Simulation summary

Formula, Space group, System, Theory, Remark, Result
α-AlF3(01-12) at its sixfold site, -, "ligand transfer F* + SiHCl(CH3)2 → H* + SiFCl(CH3)2, which hands H to a top Al atom (originally bonded to 6 F), 1.92 nm² cell", transition-state theory on r2SCAN+rVV10, this method missed its lab check on barriers; a higher saddle may lie on the way; a lower path may exist; the barrier may be largely the molecule's release from another site; the products lie above the transition state, "log10(rate/s⁻¹) per free site, from the gas at 1 Torr and 250 °C -0.4; log10(rate/s⁻¹) per free site, from the gas at 1 Torr and 350 °C -0.4; log10 of the rate constant (s⁻¹) from the adsorbed state at 150 °C -0.4; log10 of the rate constant (s⁻¹) from the adsorbed state at 250 °C 1.9; log10 of the rate constant (s⁻¹) from the adsorbed state at 350 °C 3.4"
O vacancy near the interface of amorphous Al2O3 on one-layer WSe2, -, "2.1 Å into the amorphous Al2O3 from interface 1, at a site bonded to 3 Al", HSE06+D3(BJ), one site in one model; one charge is only metastable; not converged with the cell's size; a lower structure may be missing; this method missed its lab check; includes rebonding, "vertical +1 → +2 transition level above the valence band maximum of monolayer WSe2 -0.11 eV; ionic relaxation energy in charge state +2 after a vertical transition from charge state +1 2.21 eV; 1D configuration coordinate offset ΔQ, charge states +2/+1 12.1 amu^½ Å"
a-InGaZnO4 cooled at a rate of 270 × 10¹² K/s, -, "Ga atom (bonded to 5 O; to 4 O without the defect; 3.47 Å from the defect) at interstitial H (charge +1; as a hydroxyl; nearest metals Ga at 2.4 Å, Zn at 2.5 Å, Ga at 3.2 Å, Ga at 3.3 Å and In at 3.4 Å)", DFT (r2SCAN), such values missed their lab check; a learned potential made the glass, ⁷¹Ga quadrupolar coupling constant C_Q -6.2 MHz; quadrupolar asymmetry parameter ηQ 0.65
zinc-blende ZnS, F-43m, "silver-on-zinc substitution complexed with an aluminum-on-zinc substitution, in its lowest form at each charge", DD-r2SCAN, not checked against measurements, "lowest eigenvalue of the elastic dipole tensor in charge state +1, with the Fermi level at the VBM (positive for lattice expansion) 1.2 eV; intermediate principal value of the elastic dipole tensor (positive = expansive) for charge state +1, Fermi level at the VBM 5.7 eV; maximum eigenvalue of the elastic dipole tensor Pij for q = +1 and EF = E_VBM (positive = expansive) 6.1 eV"
C diffusion along the Rh(111)/Ti(0001) coincidence interface, -, "matched at 16:13 surface cells, rotated by 13.9°, Ti strained by 1.6% and 1.6%", DFT (PBEsol), the same calculation in r2SCAN missed its lab check; an idealized interface; the defect probably lies lower away from the interface, "relative energy of interstitial C, referenced to the most stable C state there 0.00 eV"
diamond-cubic germanium, Fd-3m, "substitutional tin dopant complexed with a hydrogen interstitial, at the measured lattice, charge 0, spin 1/2, about C3v symmetry, nucleus: Ge with 1 H at 1.64 Å, 3 Ge at 2.45 Å and 1 Sn at 2.84 Å, 2.84 Å from the atom with the most spin", PBEsol on HSE06 geometries, this charge is never the stable one; not a gapped ground state in this method; sensitive to the k-mesh, spin-up minus spin-down electron count in the atom's Voronoi cell 0.018 electrons
bare monoclinic ZrO2(-111), -, "ordered monolayer of the phosphonic acid C11H26NO3P (R-PO(OH)2 → RPO3H* + H*, R = 11-aminoundecyl, H* on a surface anion), 4.51 molecules per nm², 2 per cell", r2SCAN+rVV10 on rev-vdW-DF2 geometries, "this kind of calculation missed its lab check; such changes were mostly too negative; a proton has passed between the heads, so the equation gives their average form", "work function shift ΔΦ on coating (vacuum-level step, excluding band bending) -1.16 eV"
amorphous Al2O3 film on amorphous In3GaZn2O8, -, "In vacancy with added 2 H (charge -1; 2.0 Å into the amorphous In3GaZn2O8 from the interface; nearest its centre are H at 1.2 Å, H at 1.3 Å and O at 1.9 Å) in a stack", PBEsol on HSE06 geometries, atoms' shifts narrowly missed their lab check; one small model of the interface, "O 1s ΔBE due to the defect (initial state, single atom, r = 4.1 Å from the defect centre) -0.06 eV"